Computed values

Crystal; Case; Theory; Remark; Result
step CH3CH2OH* + Cl* → CH3CH2O* + HCl* on Rh(111) with a preadsorbed Cl coverage of 6.0 nm⁻²; 1.01 nm² cell; rev-vdW-DF2; not checked against measurements; reaction energy with each species adsorbed separately 1.02 eV
TiSi2(131) surface step SiHF2(ad) → SiF2(ad) + H(ad) (Strukturbericht C54, Si/Ti-terminated, cell edges a < b < c); -; RPBE//rev-vdW-DF2; not checked against measurements; reaction energy with each species adsorbed separately 0.17 eV
(110) face of molybdenum with 0.5 monolayer of atomic oxygen in a (2×1) superstructure on threefold-coordinated hollow sites; reaction HfCl4 → HfCl3* + Cl* (dissociative adsorption), 1.12 nm² cell; RPBE//r2SCAN+rVV10; "not checked against measurements; other bonds change too"; E_rxn (product vs. separated reactants) -0.23 eV
SiH2I2* -> SiHI2* + H* on PtSi(011) with Si termination, in the b < a < c setting; -; RPBE//rev-vdW-DF2; not checked against measurements; reaction energy with each species adsorbed separately -1.51 eV
reaction Zr(CH3NCH2)(N(CH3)2)3* → Zr(N(CH3)2)3* + CH3NCH2* on Si-terminated ZrSi2(021) (axes c < a < b); -; RPBE//rev-vdW-DF2; this method puts whole depositions too far uphill; reaction energy with each species adsorbed separately -0.07 eV
a-Al2O3 slab with 7.2 surface OH per nm²; reaction O-H* + AlMe2(OiPr) → O-AlMe2* + iPrOH (AlMe2(OiPr) = isopropoxodimethylaluminium), 1.11 nm² cell; r2SCAN+rVV10; "not checked against measurements; includes a surface proton's move; one patch of a glass that a learned potential made; the slab has a lower form"; "reaction energy before product desorption, relative to the separated reactants -2.42 eV; reaction energy from the separated reactants to the separated products -1.79 eV; E_des of the gaseous product 0.62 eV"
Si(100)-(2×1):OH,H with one OH and one H per dimer and the OH groups aligned along one side of the row; "reaction O-H* + O-MoO2Cl* → (O)2MoO2* + HCl (later ligand exchange; following O-H* + MoO2Cl2 → O-MoO2Cl* + HCl; the grafted Mo is bonded to one O of the surface), 1.18 nm² cell"; rev-vdW-DF2//r2SCAN+rVV10; not checked against measurements; "ΔE_rxn (separated products) 0.72 eV; reaction energy to the adsorbed products, before desorption 0.50 eV; desorption energy of the gas-phase product 0.22 eV"
SiN:H (Si-rich, amorphous, H content 13 at.%, model Si52N56H16); reaction Si-H + H2O → Si-OH + H2 of one molecule with one Si-H bond, at one 1.49 Å bond picked for a low transition state and for a low product, with the attacked Si bonded to 2 H and 2 N, and the leaving H to 1 Si; r2SCAN on r2SCAN+rVV10 geometries; "the same calculation in r2SCAN+rVV10 missed its lab check on reaction energies; the glass is a bond-switching model"; energy change on reaction (starting from the free gas and the empty glass, by-product lost to the gas phase, negative if energetically favoured) -1.26 eV
bare Ru(0001); reaction HfCp2Cl2 → Hf(C5H5)Cl2* + C5H5* (HfCp2Cl2 = dichlorobis(cyclopentadienyl)hafnium), 1.01 nm² cell; RPBE//r2SCAN+rVV10; not checked against measurements; reaction energy before product desorption, relative to the separated reactants -0.78 eV
α-cristobalite SiO2(101) with 4.9 single silanols per nm²; "reaction O-SiH3* + NH2 → O-SiH2* + NH3 (hydrogen abstraction by a radical; following O-H* + SiH3(NiPr2) → O-SiH3* + HNiPr2; the grafted Si is bonded to one O of the surface), 1.63 nm² cell"; RPBE//r2SCAN+rVV10; not checked against measurements; "reaction energy from separated reactants to separated products -0.86 eV; ΔE_rxn from separated reactants to products still adsorbed on the surface -1.09 eV; E_des of the gas-phase product 0.24 eV"
amorphous Si2N2O surface bearing 1.7 NH2 groups, 3.4 OH groups and 3.4 NH groups per square nanometer; etch step (*NH)2(*O)Si(OH) + HF(g) → (*NH)(*O)SiF(OH) + *NH2 (HF breaking the Si-N back bond, with a neighbouring group of the surface as the proton's relay), at the Si that starts bonded to O at 1.62, O at 1.66, N at 1.70 and N at 1.73 Å, whose 1.70 Å bond breaks, 1.18 nm² cell; HSE06-D3(BJ)//r2SCAN+rVV10; "not checked against measurements; its edge-sharing tetrahedra may be unusually reactive; one patch of a glass that a learned potential made; one site of one small amorphous model; the surface is metastable, as it has a lower form"; energy of reaction (infinitely separated reactants to product) 0.66 eV
otherwise H-covered 4H-SiC(0001) with bilayer steps; reaction Si2H6(g) → SiH3* + SiH3* (dissociative adsorption) at two neighbouring atoms of a step's edge (bare C and bare C), 2.62 nm² cell; r2SCAN+rVV10; not checked against measurements; E_rxn (product vs. separated reactants) -3.44 eV
TiN(111), with a full layer of O in the places of the next N, and H on one O in three; "reaction O-H* + MoCl5 → O-MoCl4* + HCl at a full inhibitor layer of trimethoxy(propyl)silane (bound by Si(nPr)(OMe)3 + H* → SiC5H13O2* + CH4O; 1.8 per nm²), 1.62 nm² cell"; r2SCAN+rVV10; not checked against measurements; "reaction energy before product desorption, relative to the separated reactants -1.19 eV; reaction energy from the separated reactants to the separated products -0.79 eV"
CH2C(a) → CH2(a) + C(a) on the tungsten (110) surface; -; r2SCAN+rVV10//rev-vdW-DF2; not checked against measurements; reaction energy with each species adsorbed separately -0.46 eV
cleavage of hydrogen from surface-bound AlHF, with AlF and H both staying adsorbed, on RuAl(100) terminated by aluminum; -; optB88-vdW//rev-vdW-DF2; this method puts whole depositions too far uphill; reaction energy with each species adsorbed separately 0.56 eV
chlorine transfer from adsorbed SiClN(C(CH3)(NCH3))(CH3) to the Si-terminated (111) face of NiSi2 (forming SiN(C(CH3)(NCH3))(CH3)* + Cl*); -; rev-vdW-DF2; not checked against measurements; reaction energy with each species adsorbed separately -0.07 eV
the reaction HCN* → CN* + H* on Co(0001); -; rev-vdW-DF2; not checked against measurements; reaction energy with each species adsorbed separately 0.03 eV
reaction Al(CH3)2Cl2* + CoCl* → Al(CH3)Cl2* + Co(CH3)Cl* on the Al/Co-terminated CoAl(110) surface; -; RPBE//rev-vdW-DF2; "this method puts whole depositions too far uphill; a bond is so stretched that an adsorbate may be little more than its pieces; a pose with a barely broken bond is lower; the program warned about an electronic state"; reaction energy with each species adsorbed separately 0.57 eV
the reaction SiBr3I* → SiBr3* + I* on Si-terminated hexagonal MoSi2(10-11); -; RPBE//rev-vdW-DF2; "not checked against measurements; the surface itself rearranges"; reaction energy with each species adsorbed separately -0.50 eV
the reaction AlH(CH3)2Br* → AlH(CH3)2* + Br* on Al-terminated Al3Ta(110); -; r2SCAN+rVV10//rev-vdW-DF2; this method puts whole depositions too far uphill; reaction energy with each species adsorbed separately -0.40 eV
reaction of surface-bound C6H6 with one oxygen adatom to yield an adsorbed CCHCHCHCHCH ring and adsorbed OH on the (211) face of iridium; -; RPBE//rev-vdW-DF2; not checked against measurements; reaction energy with each species adsorbed separately 0.76 eV
AlCl2F(a) → AlCl2(a) + F(a) on NiAl(110)-Al/Ni; -; RPBE//rev-vdW-DF2; this method puts whole depositions too far uphill; reaction energy with each species adsorbed separately 0.54 eV
the reaction AlClI* → AlI* + Cl* on Al-terminated Al3Ti(110); -; rev-vdW-DF2; this method puts whole depositions too far uphill; reaction energy with each species adsorbed separately 0.39 eV
CH3CH2CH2CH_ads → CH3CH2CH2C_ads + H_ads step on the Ru/Si-terminated surface of CsCl-type RuSi(110); -; optB88-vdW//rev-vdW-DF2; not checked against measurements; reaction energy with each species adsorbed separately -0.11 eV